Indium as a solute on the (111) face of Pd (Fm-3m) (unreconstructed, with the B step (close-packed, with a triangular microfacet), on the vicinal (332) surface with terraces 12.7 Å wide, one In per 8.2 Å of step) was studied in RPBE on rescaled PBEsol geometries (remark: not checked against measurements; the binding is too near zero to tell its sign), where its step binding energy (most stable step site vs. most stable terrace site, positive if the step is favored) equals 0.05 eV, its change in step energy per unit length on moving In from the terrace to the step equals -5 meV/Å, its base-10 logarithm of the occupation of the most favourable step site relative to the most favourable terrace site (dilute Boltzmann approximation, 25 °C) equals 0.8, its base-10 logarithm of the occupation of the most favourable step site relative to the most favourable terrace site (dilute Boltzmann approximation, 200 °C) equals 0.5 and its base-10 logarithm of the occupation of the most favourable step site relative to the most favourable terrace site (dilute Boltzmann approximation, 400 °C) equals 0.3.